Calculated properties

* clean (010) surface of β-Ga2O3, surface Ga atom (bonded to 3 O, and to N of the adsorbate; level with the adsorbate-free surface's top heavy atom) beside intact adsorbed SiMe3(NMe2), θ = 0.73 nm⁻²: r2SCAN ΔSCF on r2SCAN+rVV10 geometries (remark: its lab check passed, but had no case like this; the surface is metastable, as it has a lower form; its calibration, in a metal, may not carry over) Ga 2p3/2 BE (vs. E_vac of the adsorbate-free surface, one-point calibration to experiment) 1122.94 eV
* neutral pyridine loss from gaseous YCl3(py) upon electron attachment to give YCl3⁻, py: pyridine: B2GP-PLYP-D3(BJ)//ωB97X-D3(BJ) (remark: not checked against measurements) thermochemical reaction threshold ΔE(0 K) 0.23 eV
* RuO2 (P42/mnm, No. 136), nitrogen interstitial (N_{i}), N pushes one O aside and takes its lattice position, NH3/H2 atmosphere at 1 bar of each gas, barring compound formation: DFT (r2SCAN) (remark: not checked against measurements; run without spin, though r2SCAN would give the crystal moments) log10 of the nitrogen solubility (atoms per host atom) at 100 °C -60.7, log10 of the nitrogen solubility (atoms per host atom) at 400 °C -32.9, log10 of the nitrogen solubility (atoms per host atom) at 800 °C -19.8
* amorphous In-Ga-Zn oxide (In:Ga:Zn = 2:3:1), O atom (bonded to 2 In and 2 Ga; to 2 In, 1 Ga and 1 Zn without the defect; 2.57 Å from the defect) at interstitial H (charge -1; as H on metal; nearest metals In at 1.8 Å, Zn at 1.9 Å, Ga at 2.3 Å, In at 2.6 Å and In at 3.5 Å): LAK on r2SCAN geometries (remark: such values missed their lab check; a learned potential made the glass; usually not the lowest form at this charge; includes a lasting rearrangement of the glass) ¹⁷O QCC (C_Q) -2.29 MHz
* 6-fold site of α-AlF3(01-12), reaction Al(THF)* + THF(g) → Al(THF)2* at a top Al atom (originally bonded to 6 F), lateral cell area of 1.92 nm²: HSE06-D3(BJ)//r2SCAN+rVV10 (remark: not checked against measurements; a state may be metastable) reaction energy of ligand uptake -0.14 eV
* the reaction Ti(N(CH3)2)3(Cp)* → Ti(N(CH3)2)2(Cp)* + N(CH3)2* on Si-terminated C54-TiSi2(111) precovered with 7.7 CH3 per nm², 1.82 nm² cell: optB88-vdW//rev-vdW-DF2 (remark: the same calculation in rev-vdW-DF2 missed its lab check on clean surfaces' barriers; the barrier may be too high, as the path starts above the reactants' lowest state; the surface itself rearranges; the layer rearranges into a higher form than its reference, and a lower one may exist; it binds differently on the clean surface) ΔE_a,app (covered − clean), with gas-phase reference states 1.95 eV
* a single Sn adatom on Si(100)-(2×1), with one H on each dimer atom: rev-vdW-DF2 (remark: the same calculation in r2SCAN+rVV10 missed its lab check on barriers; assumes that the spin changes freely along the path) E_d (hopping, easiest direction) 1.611 eV
* aqueous [Ru(C2H8N2)2(H2O)2]²⁺, octahedral, singlet, ligand bound by 4 amine N; ligand, in any protonation state: ethylenediamine: B3LYP-D4/C-PCM with no outer waters internuclear distance between the most positively charged H and the O bonded to it 0.970 Å, zero point energy E_ZP 741.6 kJ mol⁻¹, Ru coordination number 6
* reaction Ir(hfac)(CO)2* + O* → Ir(CO)2* + CF3C(O)2CHC(CF3)O* on Ir(211) precovered with 5.5 O per nm², 1.82 nm² cell, hfac: hexafluoroacetylacetonate: harmonic transition-state theory on RPBE//rev-vdW-DF2 (remark: the layer rearranges into a higher form than its reference, and a lower one may exist; the barrier may be too high, as the path starts above the reactants' lowest state; the search may have missed a lower arrangement of the layer; the barrier may be too low, as DFT didn't follow the whole path; DFT didn't follow the whole path; may be too fast, as any rise to the separated fragments isn't counted) lg(k_f/s⁻¹) at 200 °C, site-normalised, unit coverages 0.2, lg(k_f/s⁻¹) at 300 °C, site-normalised, unit coverages 2.6, lg(k_f/s⁻¹) at 400 °C, site-normalised, unit coverages 4.2
* GaN, scandium incorporated on the gallium sublattice neighboring interstitial nitrogen (Sc_{Ga}–N_{i}), net charge +2, electron spin 1/2, roughly Cs local symmetry: hybrid DFT (HSE06) spin population summed over all Ga atoms 0.08 electrons, spin population summed over all N atoms 0.90 electrons, spin population summed over all Sc atoms 0.02 electrons
* noncrystalline SiO2 with a mixed termination of Me3SiO (2.1 per nm²) and OH (2.1 per nm²), etch step (*O)3Si(OH) + HF(g) + H2O(g) → (*O)2SiF(OH) + *OH + H2O(g) (HF breaking the Si-O back bond, with H2O as the proton's relay), reacting Si initially has O nearest neighbors at 1.60, 1.61, 1.62 and 1.65 Å and loses its bond to the one at 1.61 Å, 1.45 nm² cell: rev-vdW-DF2//r2SCAN+rVV10 (remark: r2SCAN+rVV10 missed its lab check on barriers; a higher saddle may lie on the way; a lower path may exist; one patch of a glass that a learned potential made; one site of one small amorphous model) activation barrier relative to the adsorbed reactants 1.53 eV, barrier height relative to the separated reactants 0.41 eV
* pristine hexagonal La2O3(0001), F atom (bonded to C; one of 5 alike) of intact adsorbed hexafluoroacetylacetone (enol), θ = 0.83 nm⁻²: HSE06 ΔSCF on r2SCAN+rVV10 geometries (remark: its lab check passed, but had no case like this; a little less sure, as it converged slowly) F 1s BE (vs. E_vac of the adsorbate-free surface, one-point calibration to experiment) 692.75 eV
* first intermediate in the aqueous cleavage of the Si-N bond of SiF2-NH in the ring SiF2NH(SiH2NH)3 (a cluster model of silicon nitride) by HF with H3O⁺, 3 further explicit waters, etchant at 1 mol/L, its parts already together, associative path; at this point: adduct: ωB97M-V/SMD//B3LYP-D4 WBI of the Si–N bond to the leaving group 0.70, charge of the central Si in Knizia's intrinsic atomic orbital scheme 1.92 e, IAO atomic charge on the departing N atom -1.17 e
* AlHI2(ads) → AlHI(ads) + I(ads) on Al/Cu-terminated η2-CuAl(001) in the b < c < a axis setting: harmonic transition-state theory on rev-vdW-DF2 (remark: this method missed its lab check on barriers) log10 k_fwd (s⁻¹) at 200 °C 11.5, log10 k_fwd (s⁻¹) at 300 °C 11.7, log10 k_fwd (s⁻¹) at 400 °C 11.9, common logarithm of the rate constant of the back reaction in s⁻¹ per site, at 300 °C and unit coverages 10.1, common logarithm of the reaction probability per molecule striking the surface from the gas at 300 °C 0.0
* I-substituted H/4H-SiC(0001) (one H atop each outermost Si, 12.2 H per nm² replaced), removal of one surface atom as CI4(g), lateral cell area of 0.98 nm²: RPBE//r2SCAN+rVV10 (remark: not checked against measurements; a rebuilt layer, which a real surface needn't reach; an upper bound; on the hexagonally stacked one of this polytype's two terraces) E_rem, lowest value among the sites found, any ligands sourced from the surface 1.05 eV
* GaAs, rhodium incorporated on the gallium sublattice (Rh_{Ga}), total spin moment of 1 μB in the +1 charge state and 2 μB in the 0 charge state: DD-r2SCAN (remark: the spin is unsure) (+/0) charge transition level above the VBM 0.41 eV, (+/0) charge transition level below the CBM 0.94 eV
* 2D α-In2Se3-like AlInSSe2 with the bottom-to-top atomic sequence Se-Al-S-In-Se, E(AbCaB) − E(polar, fourfold metal below), AbCaB with sixfold metals and centred middle anion in the polar cell: DFT-PBEsol (remark: not checked against measurements) energy relative to the polar phase 366.48 meV per 5-atom cell
* c-In2O3, magnesium incorporated on the indium sublattice neighboring magnesium incorporated on the indium sublattice (Mg_{In}–Mg_{In}), charge -1, spin 1/2, on the In site with 6 O at a mean 2.18 Å and the In site with 6 O at a mean 2.19 Å, about C1 symmetry, nucleus: In with 5 O at 2.11 to 2.20 Å, 2.56 Å from the atom with the most spin: PBEsol on HSE06 geometries (remark: this charge is never the stable one) quadrupolar coupling constant C_Q of ¹¹⁵In 111 MHz, ∫(ρ↑ − ρ↓) dV over the atom's Voronoi cell 0.000 electrons
* hydroxylated monoclinic HfO2(-111), with 2.3 terminal OH and 2.3 bridging OH per nm², band of the bend of OH bonded to Hf and In (the lower in wavenumber of 2 such; one mode per cell) at the reacting site after the step O-H* + InMe3 → O-InMe2* + CH4, 1.3 nm² cell: DFT-PBEsol (remark: not checked against measurements; another conformer than in r2SCAN+rVV10; noisy force constants; the product may have lower forms) absolute IR intensity A per cell (E-field perpendicular to the surface) 38 km/mol
* bare TiN(100), In atom (in CH3In; bonded to C, and to 2 Ti of the surface) of the adsorbed product of the step InMe2* → InMe* + Me* (earlier: InMe3 dissociates at its bond to Me), coverage 0.86 per nm²: r2SCAN on r2SCAN+rVV10 geometries (remark: the program warned about the relaxation's electronic state; the product may have lower forms) initial-state Bader charge of In (no core hole) 0.53 e, net Bader charge of the core-ionized indium atom, core-hole charge included 0.62 e, core-hole-induced increase in the adsorbate's Bader electron count (overestimates CT) 0.89
* bare cubic TaN(100), distorted, F atom (bonded to Si) of intact adsorbed SiF4, coverage 0.65 per nm²: r2SCAN ΔSCF on r2SCAN+rVV10 geometries (remark: not checked against measurements; the thin slab distorts; the surface is metastable, as it has a lower form; partly dissociated, with a bond stretched by over 18%; the slab is probably too thin, so it may be 0.4 eV off) ΔBE(F 1s) vs. F bonded to Si in SiF4(g) (adsorbate-free surface work function Φ added) -5.19 eV, F 1s BE shift, initial-state part (adsorbate-free surface WF added, reference: F bonded to Si in gas-phase SiF4) -2.54 eV, electronic relaxation part of the work-function-corrected fluorine 1s XPS shift vs. F attached to Si in SiF4 vapour (Φ of the adsorbate-free surface added) -2.65 eV
* Ga,V co-doped antipolar orthorhombic Pbca ZrO2 with 3.12% Ga and 3.12% V on the cation sites, σ = 0, single SQS configuration, Zr30GaVO64: HSE06 on r2SCAN+rVV10 geometries (remark: not checked against measurements) E − E_Pca2_1 15.2 meV per formula unit
* rhombohedral Bi2Se3, scandium incorporated on the bismuth sublattice (Sc_{Bi}): r2SCAN+rVV10 Bader charge of the Sc atom in charge state 0 1.80 e
* reaction NiCp(NO)* → Ni(NO)* + (Cp)* on Al/Ni-terminated NiAl(110) precovered with 12.8 Al per nm², simulation cell of 0.94 nm² in the surface plane: rev-vdW-DF2 (remark: this method missed its lab check on clean surfaces' barriers; the surface itself rearranges; the clean surface was searched harder than the layer; it binds differently on the clean surface) ΔE_a,app (covered − clean), with gas-phase reference states -2.80 eV
* the reaction Mo(C6H6)2(g) + 2 SiH3N(CH3)2(g) → MoSi2(s) + C6H6(g) + 2 CH3NCH2(g) + 3 C2H2(g) + 4 H2(g): ωB97M(2) with measured sublimation enthalpies and rev-vdW-DF2's formation energy of the solid (remark: the same calculation in ωB97M-V missed its lab check) heat of reaction at 298 K (ΔH) 6.19 eV
* ZnSnO3 glass, reaction Sn-O + NH3 → Sn-NH2 + H-O of one molecule with one Sn-O bond, one typical site with d(Sn–O) = 2.03 Å, CN(attacked Sn) = 6 O, CN(leaving O) = 1 Zn + 2 Sn, angles at O = 106° and 128° to this bond: rev-vdW-DF2 on r2SCAN+rVV10 geometries (remark: not checked against measurements; a learned potential made the glass; other bonds change too; the search is unsure in glasses with a metal; the energy may include a settling of the glass) relative energy ΔE of the reactant complex (free gas + empty glass = 0) 1.47 eV
* single Co adatom on the Ru(0001) surface whose outermost layer is one-quarter Zr: transition-state theory on r2SCAN+rVV10 (remark: not checked against measurements; the added element's arrangement is assumed) adatom hop rate per path along the easy diffusion direction at 25 °C 0.00025 s⁻¹, adatom hop rate per path along the easy diffusion direction at 100 °C 0.49 s⁻¹, adatom hop rate per path along the easy diffusion direction at 250 °C 2700 s⁻¹, adatom hop rate per path along the easy diffusion direction at 400 °C 320000 s⁻¹
* one Ar atom on free-standing monolayer 1H-MoS2 with a vacancy of one Mo and three of its S neighbours (cut from the upper face): rev-vdW-DF2 on r2SCAN+rVV10 geometries (remark: r2SCAN+rVV10 missed its lab check on the few such cases measured; the defect has reconstructed, with an atom moved to another site; partly strain, at r2SCAN+rVV10's lattice constant) permeation TS energy (gas-phase reference) 4.07 eV, upper-side well-to-transition-state barrier for passage through the sheet 4.18 eV, maximum energy along the penetration path relative to the in-pore well 4.20 eV
* α-Al2O3 (R-3c, No. 167), cobalt incorporated on the aluminum sublattice (Co_{Al}), spin magnetic moments of 2 and 3 μB in charge states 0 and -1, respectively, metastable in charge state 0: hybrid DFT (HSE06) (remark: a lower electronic state was found; such values missed their lab check) reorganisation energy λ for q = 0, starting at the q = -1 equilibrium geometry 1.32 eV, mean number of phonons emitted (Huang–Rhys factor) on relaxing in charge state 0 from the charge -1 geometry 19, energy of the effective phonon mode at charge 0, 1D configuration coordinate for the 0/-1 transition 59 meV, reorganisation energy λ for q = -1, starting at the q = 0 equilibrium geometry 1.41 eV, mean number of phonons emitted (Huang–Rhys factor) on relaxing in charge state -1 from the charge 0 geometry 22, energy of the effective phonon mode at charge -1, 1D configuration coordinate for the 0/-1 transition 56 meV
* o-Hf0.5Zr0.5O2(100) on a-SiO2, Si atom (bonded to 3 O at 1.61 to 1.65 Å and 1 Si at 2.38 Å; 1.4 Å from the defect's centre; 5.1 Å into the amorphous SiO2 from the interface) at an O vacancy (charge 0; 5.7 Å into the amorphous SiO2 from the interface) in a stack: r2SCAN ΔSCF on HSE06 geometries (remark: atoms' shifts narrowly missed their lab check; one small model of the interface; the alloy is an ordered stand-in; the frozen core made Si's shifts 12% too large in test molecules) Si 2p CLS vs. the same atom with the defect absent -0.84 eV
* the reaction Mo(NH2)(PF3)4* → Mo(NH)(PF3)4* + H* on Mo/N-terminated β-Mo2N(001): optB88-vdW//rev-vdW-DF2 (remark: this method puts whole depositions too far uphill; a bond is so stretched that an adsorbate may be little more than its pieces) energy change of the surface reaction, each species adsorbed on its own -0.01 eV
* IM2 along the aqueous-phase pathway for Si–N bond breaking by the H2F3⁻ anion in the Si(NH2)2(OH)-N(SiH3)2 cluster model of silicon nitride, 3 further explicit waters, etchant at 1 mol/L, associative path; at this point: adduct: ωB97M-V/SMD//B3LYP-D4 WBI of the Si–N bond to the leaving group 0.69, charge of the central Si in Knizia's intrinsic atomic orbital scheme 1.83 e, IAO atomic charge on the departing N atom -1.34 e, Wiberg bond order (WBO) of the new silicon–fluorine bond 0.58